First-principles data

We ran r²SCAN+rVV10 on CaCoF₆ [R-3m] (in the BaCoF₆ lattice) and found that its largest atomic spin magnetic moment is 3.472 Bohr magnetons.